DFT results

According to HSE06 on r2SCAN geometries, an O atom (bonded to 4 Zn; 3.13 Å from the defect) at interstitial H (charge -1; as a hydroxyl; nearest metals Zn at 2.4 Å, Zn at 2.6 Å, Zn at 2.6 Å, Zn at 2.6 Å and Zn at 2.7 Å) in amorphous oxide of Ga and Zn in the atomic ratio 1:2 (remark: such values missed their lab check; a learned potential made the glass; metals trap two of the electrons, and in HSE06 such forms are almost never as stable as charge +1; includes a lasting rearrangement of the glass) has a quadrupole coupling C_Q of ¹⁷O of 1.63 MHz. According to DD-PBE0 on r2SCAN geometries, an interstitial Sr atom in porous organosilicate glass (SiCOH) with two methyls per three Si atoms (charge state 0, ground-state site in each structural model, averaged over models) (remark: not checked against measurements; the glass is a bond-switching model) has a solution energy (against a free Sr atom) of -1.12 eV.